Within rev-vdW-DF2//r2SCAN+rVV10, H-terminated Ge(100)-(2×1), one H per dimer atom, with 1.6 HCl per nm² adsorbed (1.28 nm² supercell) (remark: a rebuilt layer, which a real surface needn't reach; r2SCAN+rVV10 missed its lab check on level shifts) is found to have a shift of the vacuum level from the unmodified surface (against the potential deep in the slab) of 0.54 eV.